ZrMoSi4 (Cmme) by optB88-vdW → energy of formation -0.27 eV per atom